{"formula": "AgNiCu2", "sg": "Pmm2", "xc": "PBEsol", "bulk modulus K [GPa]": 163}